Task: estimate the hybrid DFT (HSE06) result for Zn₂SnSiP₄ in I4̄, No. 82.
Answer: computed E_g 2.03 eV